DFT results

According to DFT-PBEsol, ZnHfO3 (space group R3c) has a lowest optical-branch frequency at the BZ center (negative for an imaginary mode) of 83.91 cm^-1, an average electronic part of the relative permittivity of 4.762, a long-wavelength refractive index n_∞ averaged over polarisation directions of 2.182 and a n_e − n_o of -0.027.